The (100) surface of Al1 As4 Ga4 Sb1 (Imm2, No. 44) (4.1 Å film) was studied in GGA-PBE, where its ionization energy equals 4.86 eV.